Computed values

crystal & system & functional & remark & result \\
\hline
a-HfO2 with an OH site density of 6.7 sites/nm² & (cyclopentadienyl)indium adsorbed, cell footprint 1.19 nm² & transition-state theory on optB88-vdW//r²SCAN+rVV10 & not checked against measurements; one patch of a glass that a learned potential made & Arrhenius activation energy for molecular desorption (250 °C) 0.83 eV; 150 °C rate constant for desorption as the intact molecule, as log10(k/s⁻¹) 6.0; 250 °C rate constant for desorption as the intact molecule, as log10(k/s⁻¹) 7.9; 350 °C rate constant for desorption as the intact molecule, as log10(k/s⁻¹) 9.2; 450 °C rate constant for desorption as the intact molecule, as log10(k/s⁻¹) 10.1 \\
bare TiN(100) & bis(ethylcyclopentadienyl)ruthenium adsorbed on a full inhibitor layer of diethyl sulfide (bound by Et2S → C2H5S* + C2H5*; 2.2 per nm²), 1.78 nm² cell & r²SCAN+rVV10 & not checked against measurements & E_ads of the molecule (negative = bound) -0.82 eV \\